Computed values

At the PET-OMat-S (machine-learned potential) level, tetragonal Co₂CuAl (space group P4/mmm, #123) shows a shear modulus (VRH average) of 66.34 GPa, a Hill Young's modulus EH of 174.8 GPa, a C11 of 223.3 GPa, a C12 of 137.0 GPa, a C13 of 136.7 GPa and a C33 of 179.0 GPa.
According to HSE06 hybrid DFT, SnSbAs2 (space group R3m) has a DOS near EF (about ±0.2 eV) of 0.479 states/eV per atom and an average Fermi velocity of 6.632 10⁵ m/s.
At the OFR2 level, orthorhombic ordered MgTe₀.₇₅S₀.₂₅ (space group Amm2, #38) shows a mean atomic volume of 31.0 Å³ per atom.
At the rVV10 level, monoclinic C₄H₂N₂Se₄ (space group P2₁/c, #14) (at 4.5 GPa) shows a density ρ of 4.069 g/cm³, a nearest-neighbor distance averaged over all atoms of 1.425 angstrom and a mean first-shell distance at the Se site of 1.869 angstrom.
According to SevenNet-l3i5 (machine-learned potential), tetragonal Co₄Ag₃ (space group I4/mmm, #139) (remark: without LO-TO splitting) has an ω_max(Γ) of 255 1/cm.
At the optB88-vdW level, rhombohedral Sr₂Cu₂Al (space group R3̄m, #166) (+2.4% biaxial strain in the (0001) plane, other dimensions held) shows a calculated bandgap energy of 0.00 eV.
At the GGA-PBEsol level, rhombohedral Y₆MoO₁₂ (space group R3̄, #148) (remark: doubtful) shows a conduction-band effective mass of 3.39 m_e.
At the N12 level, La2PtAs2 (space group P63/mmc) shows a formation energy of -1.35 eV per atom.
At the WC level, tetragonal CsRbK₂Sr₄Bi₄ (space group I4mm, #107) (+1.6% biaxial strain in the (001) plane) shows a calculated lowest direct band-gap energy E_dir of 0.759 eV.
At the rVV10 level, triclinic C₁₆H₈N₂ (space group P1̄, #2) (at 3 GPa) shows a lowest optical phonon frequency at Γ (imaginary shown as negative) of 80.91 1/cm.
According to rVV10, monoclinic C₂H₈CdI₂N₄Te₂ (space group P2₁/c, #14) has a conduction-band effective mass of 0.93 m_e.
At the DFT-LDA level, monoclinic Al₂TaNbO₈ (space group P2, #3) (remark: doubtful: it includes the strain energy of another functional's geometry) shows a formation energy of -3.26 eV per atom.